First-principles data

| compound | system | method | remark | result |
|---|---|---|---|---|
| a-HfO2 slab with 6.7 surface OH per nm² | reaction O-H* + Mo(PhEt)2 → O-Mo(PhEt)(PhEt·H)* (Mo(PhEt)2 = bis(ethylbenzene)molybdenum), 1.19 nm² surface unit cell | optB88-vdW//r2SCAN+rVV10 | r2SCAN+rVV10 missed its lab check on barriers; a lower path may exist; crowded by its periodic images; one patch of a glass that a learned potential made | activation barrier (from the adsorbed state) 1.51 eV; transition-state energy (relative to the separated reactants) -0.01 eV |
| amorphous SiO2 with 4.1 OH per nm², carrying the product of O-H* + Mo(MeCp)(CO)2(NO) → O-Mo(CO)2(NO)* + MeCpH | reaction Mo(CO)2(NO)* + H2 → Mo(CO)(NO)(H2)* + CO, 1.45 nm² cell | r2SCAN+rVV10 | not checked against measurements; one patch of a glass that a learned potential made; the saddle may be that of another motion; the slab has a lower form | activation barrier (from the adsorbed state) 1.64 eV; transition-state energy (relative to the separated reactants) 1.33 eV |
| clean (100)-oriented TiN surface | reaction C5H13O2Si* + H2O → C5H14O3Si + H* at a full inhibitor layer of trimethoxy(propyl)silane (bound by Si(nPr)(OMe)3 → SiC5H13O2* + CH3O*; 1.7 per nm²), 1.78 nm² surface unit cell | rev-vdW-DF2//r2SCAN+rVV10 | r2SCAN+rVV10 missed its lab check on layers' densities and losses; other bonds change too | activation barrier (from the adsorbed state) 1.51 eV; transition-state energy (relative to the separated reactants) 0.96 eV; reaction energy (from the separated reactants to the separated products) 1.08 eV |
| amorphous Al2O3 with 7.2 OH per nm² | reaction SiH3Cl → SiH3* + Cl* (with one of the surface's OH pulled off it and onto the Si in the product's settled form, so that the unit has no bond to the surface), 1.11 nm² cell | optB88-vdW//r2SCAN+rVV10 | r2SCAN+rVV10 missed its lab check on barriers; a lower path may exist; includes a surface proton's move; one patch of a glass that a learned potential made; the slab has a lower form | activation barrier (from the adsorbed state) 1.24 eV |
| β-Si3N4(0001) with 6.0 OH and 6.0 NH per nm², carrying the product of O-H* + Mo(MeCp)(CO)2(NO) → O-Mo(CO)2(NO)* + MeCpH | reaction Mo(CO)2(NO)* + H2 → MoH(CO)2(NO)* + H* (with that H on an atom that held the fragment), 1.50 nm² surface unit cell | r2SCAN+rVV10 | not checked against measurements; the precursor's own reaction is doubtful; the slab has a lower form | activation barrier (from the adsorbed state) 1.23 eV; transition-state energy (relative to the separated reactants) 0.97 eV; reaction energy (from the separated reactants to the adsorbed products) 0.69 eV |
| Si(100)-(2×1), with one Cl on each dimer atom | reaction Hf(NEtMe)4 → Hf(NEtMe)3* + NEtMe* (opening one of the surface's Si-Si bonds; Hf(NEtMe)4 = tetrakis(ethylmethylamido)hafnium), 1.18 nm² cell | HSE06-D3(BJ)//r2SCAN+rVV10 | r2SCAN+rVV10 missed its lab check on barriers; a higher saddle may lie on the way; a lower path may exist; an electron probably moves on adsorption; crowded by its periodic images | activation barrier (from the adsorbed state) 3.10 eV |
| bare Ru(0001) | reaction C2F3O2* + H2O → CF3COOH + OH* at a full inhibitor layer of CF3COOH (bound by CF3COOH → C2O2F3* + ½ H2; 6.3 per nm²), 1.57 nm² cell | optB88-vdW//r2SCAN+rVV10 | r2SCAN+rVV10 missed its lab check on layers' densities and losses | activation barrier (from the adsorbed state) 1.16 eV; transition-state energy (relative to the separated reactants) 0.07 eV; reaction energy (from the separated reactants to the adsorbed products) -0.09 eV; reaction energy (from the separated reactants to the separated products) -0.33 eV; desorption energy of the gaseous product -0.24 eV |